Simulation summary

We ran scalar-relativistic ωB97M-V on the isolated neutral H–Sr diatomic system (lowest electronic state found, classical scattering, repulsive part of the potential, vs. center-of-mass energy) (remark: not checked against measurements) and found that its σ$_m$ at 100 eV is 1.12 Å², its σ$_m$ at 300 eV is 0.479 Å², its σ$_m$ at 1000 eV is 0.156 Å² and its σ$_m$ at 3000 eV is 0.0493 Å².

We ran scalar-relativistic r2SCAN on the isolated neutral Cr–Ge diatomic system (lowest electronic state found, classical scattering, repulsive part of the potential, vs. center-of-mass energy) (remark: not checked against measurements) and found that its σ$_m$ at 100 eV is 3.67 Å², its σ$_m$ at 300 eV is 2.23 Å², its σ$_m$ at 1000 eV is 1.14 Å² and its σ$_m$ at 3000 eV is 0.581 Å².